Calculated properties

Task: estimate the PBEsol result for a (110) slab of Cs₂CrF₆ (Fm3̄m) (9.4-Å-thick slab).
Answer: magnetic moment 0.22 μB/atom

Q: What does r2SCAN give for a (010) slab of MgCd₃SSe₃ (Cm) (6.4-Å-thick slab)?
A: The ionisation energy is 6.19 eV.

Q: What does revM06 give for a Cu atom occupying a Mn lattice site (Cu_Mn) in Mn₂GeBr₆ (C2/m) (1/8 substitution) (remark: doubtful)?
A: The maximum local spin moment is 4.609 μ_B.

Q: What does PBEsol give for SrPb3Zr4Se12 (Pm) (remark: doubtful: the cell and its end members may not have kept one structure)?
A: The ΔE_mix vs. Pnma SrZrSe₃ and Pnma PbZrSe₃ is 11.29 meV/atom.

Task: estimate the HSE06 result for a Mg atom occupying an In lattice site (Mg_In) in In₂GaAl₃Sb₆ (P2) (1/4 substitution).
Answer: calculated largest spacing between adjacent energy levels near the Fermi level 1.110 eV and calculated highest occupied to lowest unoccupied eigenvalue gap 0.000 eV

Q: What does r2SCAN give for MoRuAl₄ (Cmmm)?
A: The electronic DOS in a window of about ±0.4 eV centered on the Fermi energy is 0.821 states/eV per atom.

Q: What does PET-OMAD-S+D3(BJ) (machine-learned potential) give for Na₃BaCa₂Sb₂Bi (Amm2)?
A: The bulk modulus is 34 GPa.

Task: estimate the SCAN+rVV10 result for a Hf atom occupying a Zr lattice site (Hf_Zr) in ZrTeSe₄ (P2/m) (1/4 substitution).
Answer: lowest photon energy hν with α ≥ 10 μm⁻¹ 1.418 eV, reflectance R at λ = 589 nm 47.11 %, RI at 589 nm 3.898, k at 589 nm 2.343, RI at 193 nm 1.250 and k at 193 nm 1.657

Task: estimate the r2SCAN+D3(BJ) result for a Sb atom occupying a Mo lattice site (Sb_Mo) in TaMoS₃Te (P2/m) (1/4 substitution).
Answer: a 5.864 Å, b-axis lattice constant 3.425 Å, c lattice constant 12.82 Å, mean distance between the dopant and its 6 nearest neighbours 2.676 Å and change in average atomic volume 5.816 %

Task: estimate the r2SCAN result for a neutral Ag vacancy (site 1 of 3) in Ag6Zn6Sn (C2/m) (26-atom cell).
Answer: average outward relaxation of the first-neighbor shell around the defect -0.042 Å and maximum host-atom displacement Δr_max 0.158 Å

Task: estimate the SevenNet-l3i5 (machine-learned potential) result for Mg₃NiAu₂ (P4/mmm).
Answer: volume 16.8 A^3/atom

Task: estimate the PBEsol result for an Ag atom occupying an Au lattice site (Ag_Au) in Nb₆RuAu (Pm3̄) (1/4 substitution).
Answer: electronic DOS in a window of about ±0.4 eV centered on the Fermi energy 0.816 states/eV per atom

Q: What does r2SCAN give for TaFeGa₅ (P4/mmm)?
A: The volume is 15.1 A^3/atom.

Task: estimate the HSE06 result for a neutral Ga vacancy defect (v_Ga) (site 2 of 2) in In₅Ga₂AlN₈ (P3m1) (48-site supercell, all Δμ = 0 relative to the elemental phases) (remark: doubtful: it includes the strain energy of another functional's geometry).
Answer: energy of formation 6.97 eV

Q: What does PBEsol give for a (010) slab of Pd₃Te₂ (Ibam) (10.9-Å-thick slab)?
A: The surface energy per unit area is 0.45 J/m².

Q: What does r2SCAN give for Rh₄NiZn (C2/m)?
A: The formation enthalpy is -0.07 eV/atom.

Q: What does r2SCAN+rVV10 give for the (100) surface of HfRuPdGa (I-4m2) (4.2 Å film)?
A: The electronic DOS in a window of about ±0.2 eV centered on the Fermi energy is 0.609 states/eV per atom.

Q: What does HSE06 give for a (101) slab of NaTlO₂ (I4₁/amd) (12.8-Å-thick slab)?
A: The ionisation energy is 5.41 eV.

Task: estimate the r2SCAN result for a (112̄0) slab of BaMoSbO₆ (P312) (10.8-Å-thick slab).
Answer: ionisation energy 6.61 eV

Q: What does HSE06 give for a (101̄0) slab of Sc₄RhPt₂Zn (R3̄m) (4.0-Å-thick slab)?
A: The work function Φ is 3.05 eV.

Q: What does PBEsol give for a neutral In-on-Cu antisite defect (In_Cu) in InCuHfSe₃ (Cmcm) (36-site supercell, all Δμ = 0 relative to the elemental phases) (remark: doubtful)?
A: The energy of formation is 1.82 eV.

Task: estimate the r2SCAN result for a Cr atom occupying a Sn lattice site (Cr_Sn) in a sheet of WSnS₄ (1/6 substitution).
Answer: work function Φ 6.00 eV

Task: estimate the AM05 result for a neutral C vacancy defect (v_C) (next to 4 Nb and 2 Ti) in Ti₅Nb₃C₂N₆ (Pm) (cell size N_atoms = 32).
Answer: electronic DOS in a window of about ±0.4 eV centered on the Fermi energy 0.407 states/eV per atom

Q: What does MACE-MPA-0+D3(BJ) (machine-learned potential) give for an ultrathin sheet of SnGeSSe₃ (P2₁/m) (layer count 1)?
A: The cleaving energy is 0.40 J/m².

Q: What does PBEsol give for a (110) slab of Hf₂RuRh (Fm3̄m) (6.8-Å-thick slab)?
A: The surface energy per unit area is 2.04 J/m².

Task: estimate the PBEsol result for a (110) slab of ScPtAgZn (F4̄3m) (4.5-Å-thick slab).
Answer: work function Φ 3.91 eV

Q: What does PBEsol give for a (101) slab of SrNi₂Ge₂ (I4/mmm) (3.8-Å-thick slab) (remark: doubtful)?
A: The work function Φ is 4.46 eV.

Task: estimate the TM result for a (010) slab of Ga (Cmcm) (12.0-Å-thick slab).
Answer: work function Φ 4.39 eV
As measured, Ga (α-Ga, Cmce) has a work function of 4.35 eV.

Q: What does r2SCAN+D3(BJ) give for a neutral S-on-Te antisite defect (S_Te) (site 1 of 2) in TeS (P2₁2₁2₁) (cell size N_atoms = 32)?
A: The calculated largest spacing between adjacent energy levels near the Fermi level is 1.071 eV and the calculated highest occupied to lowest unoccupied eigenvalue gap is 1.071 eV.

Task: estimate the EAM (force field) result for WPd₁₂ (Im3̄).
Answer: bulk modulus 182 GPa

Q: What does SevenNet-0+D3(BJ) (machine-learned potential) give for the (100) surface of AgIBr2 (C2/m) (11.0 Å film)?
A: The surface energy per unit area is 0.18 J/m².

Q: What does PBEsol give for TaRh₂Ga (P4/mmm)?
A: The min. optical phonon freq. at Γ (imag. as negative) is 124.0 1/cm.